Calculated properties

## B2 iron monoaluminide
PBEsol results
net magnetic moment μ: 0.36 μ_B/atom

## GeSi2 [P-3m1, #164], +3.6% biaxial strain in the (0001) plane
MACE-MPA-0 (machine-learned potential) results
strain energy: 28.06 meV/atom
average in-plane normal stress (+ tensile, − compressive): 5.457 GPa

## TaNbAs2P2 [Cm, #8]
optB86b-vdW results
remark: doubtful: it includes the strain energy of another functional's geometry
enthalpy of formation: -0.60 eV/atom

## CsBaI3 [Pnma, #62], -1.5% uniaxial strain along [001]
r2SCAN results
electron effective mass: 0.99 m0

## GaAl3N4 [Pm, #6], +2% biaxial strain in the (010) plane, other dimensions held
PBEsol results
electron effective mass: 0.26 m0

## TiMo5 [P4/mmm, #123], -2% uniaxial strain along [100]
PBE results
mean atomic volume: 15.7 Å3/atom

## Pd4GeSi3 [Pm, #6]
r2SCAN+rVV10 results
remark: doubtful: it includes the strain energy of another functional's geometry
enthalpy of formation: -0.49 eV/atom

## B2NSb [P-6m2, #187]
rev-vdW-DF2 results
D_calc: 3.631 g/cm^3
mean NN distance: 1.943 angstrom
lattice constant a: 3.365 angstrom
⟨d⟩ from the Sb site to its 3 NNs: 1.943 angstrom

## Cr3CoS4Br4, 2D sheet, +1.2% uniaxial strain along a shortest lattice vector
PBE+U results
highest spin moment of any atom: 3.108 μ_B

## FeCo5 [P2/m, #10]
PBEsol results
lattice constant a: 4.255 angstrom
b: 2.461 angstrom
c lattice constant: 6.024 angstrom
D_calc: 9.226 g/cm^3
mean NN distance: 2.442 angstrom
β angle of the conventional unit cell: 90.10 deg

## TaSTe [P-6m2, #187]
PBE+D3(BJ) results
D_calc: 8.772 g/cm^3
mean NN distance: 2.641 angstrom
lattice constant a: 3.373 angstrom
c lattice constant: 13.09 angstrom
⟨d⟩ from the Ta site to its 6 NNs: 2.641 angstrom

## HfTaNbZrO8 [Cmm2, #35], +3% uniaxial strain along [100]
PBE results
remark: doubtful
density of electronic states g(E) within roughly 0.4 eV on either side of the Fermi level: 0.498 states/eV per atom

## SnGe7 [P3m1, #156]
vdW-DF2 results
enthalpy of formation: 0.04 eV/atom

## tungstia [P4/nmm, #129]
GW (G₀W₀@PBE) results
calculated minimum direct band gap: 1.090 eV
measured: WO3 (P21/c): smallest direct gap = 3.5 eV (direct optical gap, photoelectrochemical)

## Ge3Si [P-4m2, #115], -1% biaxial strain in the (100) plane
GFN1-xTB (tight binding) results
remark: doubtful: the gap is so narrow that the bands may be crossed or inverted
calculated minimum direct band gap: 0.165 eV

## Nb2HfCN2 [I4/mmm, #139]
PBEsol results
enthalpy of formation: -1.20 eV/atom